Computed values

When a surface Zr atom (bonded to 6 O, and to F of the adsorbate; 1.3 Å below the adsorbate-free surface's top heavy atom; one of 2 alike) beside intact adsorbed BF3 on pristine (-111) facet of m-ZrO2 (0.75 nm⁻² coverage) is calculated with PBEsol ΔSCF on r2SCAN+rVV10 geometries (remark: its lab check passed, but had no case like this; its calibration, in a metal, may not carry over; less sure for a transition metal in a compound), the BE(Zr 3d5/2) relative to E_vac of the surface prior to adsorption (single-line experimental calibration) is 186.62 eV.